{"compound": "wurtzite CdS (P63mc) with Br on 1.39% of the S sites (2.8×10²⁰ cm⁻³)", "system": "periodic array of neutral dopants, at the undoped r2SCAN+rVV10 lattice, no spin-orbit coupling", "method": "r2SCAN", "remark": "the same calculation in HSE06 missed its lab check", "calculated ΔEg on doping (host-like band edges) [eV]": -0.010}
{"compound": "AlP (F-43m) at a substitutional Cd doping level of 7.6×10²⁰ cm⁻³ (Al-site dopant fraction x = 3.12%)", "system": "periodic array of neutral dopants, at the undoped r2SCAN lattice, no spin-orbit coupling", "method": "r2SCAN", "remark": "the same calculation in HSE06 missed its lab check", "calculated ΔEg on doping (host-like band edges) [eV]": -0.103}
{"compound": "GaAlAs2 (P-4m2) with Be on 6.25% of the Ga sites (6.8×10²⁰ cm⁻³)", "system": "ordered alloy, periodic array of neutral dopants, at the undoped r2SCAN lattice, no spin-orbit coupling", "method": "LAK on r2SCAN geometries", "remark": "the same calculation in HSE06 missed its lab check", "calculated ΔEg on doping (host-like band edges) [eV]": 0.009}
{"compound": "c-Si (Fd-3m) at a substitutional O doping level of 3.9×10²⁰ cm⁻³ (atomic fraction 0.781%)", "system": "periodic array of neutral dopants, at the undoped r2SCAN lattice, site symmetry mm2, no spin-orbit coupling", "method": "LAK on r2SCAN geometries", "remark": "not checked against measurements; other states lie between the host-like edges", "calculated ΔEg on doping (host-like band edges) [eV]": 0.030}